First-principles data

| Crystal | Symmetry | Theory | Remark | Bulk modulus [GPa] | expt. |
|---|---|---|---|---|---|
| AlFe₂Mn₄Pb | I4/mmm, tetragonal | DFT (PBEsol) | - | 146 | - |
| A15 Mo₃Sn | Pm3̄n, cubic | DFT (PBEsol) | - | 235 | - |
| As₅GaIn₆Sb₂ | R3m, rhombohedral | PET-OMat-S (machine-learned potential) | - | 45 | - |
| BaSe₃Y₂ | P3̄m1, trigonal | DFT (r2SCAN) | - | 65 | - |
| AlGa₂Ta | I4/mmm, tetragonal | hybrid DFT (HSE06) | - | 141 | - |
| Cu₃Pt₂Sr | P6/mmm, hexagonal | BEEF-vdW | - | 99 | - |
| PtTa₅ | C2/m, monoclinic | DFT (PBEsol) | - | 230 | - |
| Br₄Rb₂Te | I4/mmm, tetragonal | DFT-LDA | - | 14 | - |
| Ba₃In₂Zn | P4/mmm, tetragonal | DFT (PBEsol) | - | 25 | - |
| AgBaBr₂I | C2/m, monoclinic | PET-OMat-S (machine-learned potential) | - | 20 | - |
| BeO | Pm3̄n, cubic | DFT (r2SCAN) | - | 177 | BeO (P63mc): bulk modulus = 224.4 GPa (ground-state structure, not zinc-blende) |
| CuHf₂Mo | P4/mmm, tetragonal | PET-MAD-S 1.6 (machine-learned potential) | - | 125 | - |
| Ca₂KP₂Rb | P4mm, tetragonal | DFT (PBEsol) | - | 26 | - |
| LiAgS | F-43m | AM05 | - | 58 | - |
| Ag₂GaInSeTe₃ | P1, triclinic | DFT (PBEsol) | - | 49 | - |
| FeMnNi₄Pt₄ | P2/m, monoclinic | DFT (PBEsol) | not the ground state | 220 | - |
| Ga₂Ru | I4/mmm, tetragonal | DFT (r2SCAN) | - | 181 | - |
| At₃In₂ | I4₁/amd, tetragonal | DFT (PBEsol) | - | 22 | - |
| Ga₅Sb₃Se₃ | Pmm2, orthorhombic | PET-MAD-S 1.6 (machine-learned potential) | - | 35 | - |
| SnPtS4 | Imma | PET-OMAD-S (machine-learned potential) | - | 42 | - |
| Mo3Cu | Cmmm | DFT (PBEsol) | - | 242 | - |
| Pd5Mn | Cmmm | SevenNet-l3i5 (machine-learned potential) | - | 135 | - |
| Li₂PbSSe₂ | Cmc2₁, orthorhombic | PBE0-1/3 | - | 28 | - |
| Sc₂Te₃ | R3̄c, rhombohedral | DFT (PBEsol) | - | 52 | - |